Computed values

compound	case	functional	remark	estimated outward kinetic energy of the ejected HfFO<sub>2</sub> after a recoil of 22.49 eV [eV]
F-exchanged hydroxylated monoclinic HfO<sub>2</sub>(-111) slab with 2.3 terminal and 2.3 bridging OH nm⁻² and 3.1 F nm⁻² in place of OH	recoil ejection of HfF from the surface, outward-normal kick to the whole HfF group incl. shared ligands, 6 Hf-O and 1 F-Hf bonds to the surface, Hf 2.66 Å below the highest atom, 1.31 nm² cell, 0 K	r2SCAN molecular dynamics	not checked against measurements; may be off, as the trajectory didn't conserve energy well	1.66